Calculated properties

r2SCAN predicts that RbNbTe2 (rubidium niobium telluride) (P-6m2) has a density of 6.059 g/cm³, a mean NN distance of 3.024 Å, an a of 3.901 Å, a unit-cell parameter c of 9.018 Å and an average of the 6 shortest interatomic distances from the Rb site of 3.577 Å.